First-principles data

We ran detailed balance with unit sticking on r2SCAN+rVV10//rev-vdW-DF2 on adsorbed Si2H6 on the Ru/Si-terminated (110) surface of CsCl-type RuSi (remark: the same calculation in rev-vdW-DF2 missed its lab check on binding energies; an adsorbate has partly split) and found that its log₁₀ of the desorption rate coefficient in s⁻¹ at 200 °C is -15.3, its log₁₀ of the desorption rate coefficient in s⁻¹ at 300 °C is -9.6 and its log₁₀ of the desorption rate coefficient in s⁻¹ at 400 °C is -5.6.
When perovskite (SrTiO3)_4 containing 1 substitutional Hf at Ti positions (P1 phase, (111) film, biaxial strain of +2%) is calculated with HSE06 on r2SCAN+rVV10 geometries (remark: not checked against measurements; for one orientation of the dopants), the theoretical bandgap energy is 4.00 eV.
We ran HSE06 (partly with r2SCAN force constants) + T-matrix and Boltzmann transport on Mg on In's site in ZnInGaO4 [R3m] (ordered model, charge -1, no free-carrier scattering, 1e20 defects/cm³, averaged over directions) (remark: the same calculation in r2SCAN missed its lab check on dopants that give free carriers; the defect's scattering is probably a little low; the real, disordered material conducts heat much less well) and found that its lattice thermal conductivity at 300 K with defect scattering from force-constant changes only is 23.9 W/(m K).
We ran r2SCAN + T-matrix and Boltzmann transport on a substitutional La impurity at the Si site (La_Si) in 4H-silicon carbide (4H phase, silicon k position, q = -1, 1×10²⁶ defects/m³, no scattering by free electrons or holes) (remark: this method missed its lab check on dopants that give free carriers; the defect's scattering is probably a little low) and found that its mean phonon-defect scattering rate at 2 THz (force-constant perturbation only) is 0.92 ns⁻¹, its mean phonon-defect scattering rate at 3 THz (force-constant perturbation only) is 6.4 ns⁻¹, its mean phonon-defect scattering rate at 4 THz (force-constant perturbation only) is 47 ns⁻¹, its mean phonon-defect scattering rate at 6 THz (force-constant perturbation only) is 300 ns⁻¹, its mean phonon-defect scattering rate at 8 THz (force-constant perturbation only) is 130 ns⁻¹ and its mean phonon-defect scattering rate at 12 THz (force-constant perturbation only) is 67 ns⁻¹.
We ran r2SCAN+rVV10 on an isolated Nb atom on unsupported graphene with a divacancy whose rim has 4 C sites occupied by O (remark: this method missed its lab check; a lower state that displaces an atom of the sheet isn't counted) and found that its binding strength at the deepest site, measured from the isolated atom (positive if bound) is 4.30 eV, its relative energy of the deepest site (zero: Nb atom in its bulk) is 2.46 eV and its energy at the most stable site relative to an adatom on the pristine sheet is -3.06 eV.
We ran ωB97M-V//ωB97X-D3(BJ) on gaseous CF2ClBr (name: bromochlorodifluoromethane) and found that its E(cation, optimized) − E(cation, neutral geometry) is -0.40 eV.
When a Cl atom (in Cl2P; bonded to P; one of 2 alike) of reacted PCl3 (split into Cl2P (on O) and HCl (with H from the slab, with no bond to the surface)) on OH-terminated amorphous Al2O3 (7.2 OH nm⁻²) (areal coverage of 0.90 per square nanometer) is calculated with HSE06 ΔSCF on r2SCAN+rVV10 geometries (remark: not checked against measurements; one small patch, and a learned potential made the glass; the surface is metastable, as it has a lower form; other products may be lower), the E_B(Cl 2p3/2) − E_B(Cl 2p3/2, Cl bonded to P in PCl3 gas) is -2.02 eV.
When substrate-free 1L 2H-MoS2 with one I adatom is calculated with dielectric-dependent range-separated hybrid r2SCAN (remark: such values missed their lab check), the (1+/0) level relative to the valence band maximum is 0.55 eV, the (1+/0) level's depth below the conduction band minimum is 2.20 eV, the (+1/0) charge transition level relative to the vacuum level is -6.11 eV, the (0/1-) level relative to the valence band maximum is 2.00 eV, the (0/1-) level's depth below the conduction band minimum is 0.75 eV and the (0/-1) charge transition level relative to the vacuum level is -4.66 eV.
We ran DFT (r2SCAN) on an interstitial N2 molecule in amorphous In-Ga-Zn oxide (In:Ga:Zn = 3:1:1) (at a site beside a void where it rests at charge 0 as an N2 molecule, with N bonded to Zn at 2.47 Å, and N bonded to no metal, Fermi level at the conduction band minimum, against N2 gas) (remark: a learned potential made the glass; not checked against measurements; without dispersion; one site in one model) and found that its formation energy of the defect in the 0 charge state is 1.20 eV.
We ran DD-r2SCAN on Al on Sn's site in rutile SnO2 [P42/mnm] (in its lowest form at each charge) (remark: not checked against measurements) and found that its (0/1-) level relative to the valence band maximum is 1.39 eV, its pressure coefficient of the energy separation from the VBM up to the (0/-1) level is -5 meV/GPa and its pressure coefficient of the depth of the (0/-1) charge transition level below the conduction band edge is 58 meV/GPa.
When an O atom (of a hydroxyl; neighbours In at 2.17 Å (which has 5 O), In at 2.32 Å (6 O), In at 2.37 Å (6 O); H at 0.978 Å; 0.98 Å from the defect) at interstitial H (charge -1; as a hydroxyl; nearest metals In at 2.6 Å, In at 2.7 Å, In at 2.8 Å, In at 2.9 Å and In at 3.1 Å) in a-In-Ga-O (cation ratio In:Ga = 3:1) is calculated with HSE06 ΔSCF on r2SCAN geometries (remark: a learned potential made the glass; it may ionize in a larger cell; metals trap two of the electrons, and in HSE06 such forms are almost never as stable as charge +1; without the cell's charged background, about 0.2 eV higher per unit of positive charge), the oxygen 1s core-level binding energy minus its mean value in the film without defects is 1.70 eV.
When a Zn atom (bonded to 4 O; 2.64 Å from the defect) at interstitial H (charge +1; as a hydroxyl; nearest metals Zn at 2.4 Å, In at 2.5 Å, Zn at 2.6 Å, In at 2.7 Å and Zn at 2.7 Å) in a-In-Zn-O (cation ratio In:Zn = 1:1) is calculated with DFT (r2SCAN) (remark: such values missed their lab check; a learned potential made the glass; includes a lasting rearrangement of the glass), the electric quadrupole interaction constant C_Q(⁶⁷Zn) is 18.9 MHz and the quadrupolar asymmetry is 0.52.
When the cleavage of the Si–H bond in the SiGe cluster model Si(GeH3)2F-H by aqueous F⁻ (associative attack at 1 molar etchant, with 3 more water molecules included explicitly) is calculated with ωB97M-V/SMD//B3LYP-D4 (remark: this method missed its lab check), the ΔE_el(separated reactants → reactant complex) is -30.7 kJ mol⁻¹, the electronic energy of the intermediate adduct with respect to the isolated reactants is -66.6 kJ mol⁻¹, the relative electronic energy of TS2 (Si–H scission with H transfer, separated reactants = 0) is 42.8 kJ mol⁻¹ and the product complex (PC) electronic energy relative to infinitely separated reactants is -120.8 kJ mol⁻¹.
When wurtzite Al0.67Sc0.33N with Ge on 6.25% of the cation sites and compensating vacancies on 2.08% of the cation sites (stress-free, one quasi-random Al28Sc16Ge3N48 cell, single domain) is calculated with DFT (r2SCAN) (remark: not checked against measurements), the elastic modulus C11 is 294 GPa, the elastic modulus C12 is 138 GPa, the elastic modulus C13 is 119 GPa, the elastic modulus C33 is 204 GPa and the elastic modulus C44 is 96 GPa.
When an unsupported 8-cation-layer (110) slab cleaved from ferroelectric o-Hf0.5Zr0.5O2 (Pca21) (polar along c, Hf and Zr ordered in alternate layers, after adsorption of 1 NH3 on each face of the 37 Å² cell) is calculated with one-shot HSE06 on r2SCAN+rVV10 orbitals and geometries (remark: not checked against measurements; sensitive to the arrangement of H; the k-mesh can miss a band edge), the IP (average of both sides) is 6.66 eV, the mean electron affinity of the two faces is 1.13 eV and the theoretical bandgap energy (counting any surface states) is 5.53 eV.
We ran PBEsol (partly with r2SCAN force constants) + T-matrix and Boltzmann transport on H on N's site in wurtzite GaN [P63mc] (neutral, H relaxed off the site, like an interstitial beside a vacancy, 1e20 defects/cm³, averaged over directions) (remark: the same calculation in r2SCAN missed its lab check; from a small supercell, whose images affect the defect strongly) and found that its lattice thermal conductivity (LTC) at T = 200 K is 106 W/(m K), its lattice thermal conductivity (LTC) at T = 400 K is 65.4 W/(m K) and its lattice thermal conductivity (LTC) at T = 600 K is 49.4 W/(m K).